{"compound": "tungsten silicide WSi2", "space_group": "I4/mmm, no. 139", "system": "C atoms dispersed at random in the lattice interstices, 12.2 per 100 lattice sites", "method": "r2SCAN on PBEsol geometries", "remark": "the interstitials may not be on their most stable site; a cell changed shape, which a film might not allow", "approx. W share of PDOS(EF) [%]": 78, "approx. Si share of PDOS(EF) [%]": 16, "approx. C share of PDOS(EF) [%]": 6}